DFT results

| crystal | system | functional | remark | result |
|---|---|---|---|---|
| CH3CH2CH3 adsorbed on the N/Ti termination of TiN(100) | - | rev-vdW-DF2 | - | zero-point energy change on adsorption 0.01 eV; net Bader charge on the adsorbate -0.04 e; work function change on adsorption (one adsorbate per 1.07 nm²) -0.21 eV; highest harmonic wavenumber of the adsorbate 3004 cm-1 |
| pair of neutral Li and Os atoms in vacuum | lowest electronic state found, relative to the separate atoms | scalar-relativistic r²SCAN | not checked against measurements; lacks spin-orbit coupling, which matters here | interaction energy (0.7 Å apart) 121.4 eV; interaction energy (0.8 Å apart) 72.98 eV; interaction energy (0.9 Å apart) 44.26 eV; interaction energy (1 Å apart) 27.03 eV; interaction energy (1.1 Å apart) 16.75 eV; interaction energy (1.2 Å apart) 10.69 eV |
| dissociative electron ionisation of an isolated SiF3(NiPr2) molecule into SiF3⁺, neutral NiPr2 and 2 outgoing electrons | - | PBE0-D3(BJ)//ωB97X-D3(BJ) | not checked against measurements | thermochemical threshold energy at 0 K 13.54 eV |
| peroxide-type STH defect (q = +2) in a-InGaZnO (In/Ga/Zn = 1/3/2) | mean over sites at the top of the valence band | r2SCAN meta-GGA | a learned potential made the glass; not checked against measurements, and a related check on crystals missed | transition level below conduction band (+2/0) 1.89 eV; transition level above valence band (+2/0) -0.22 eV |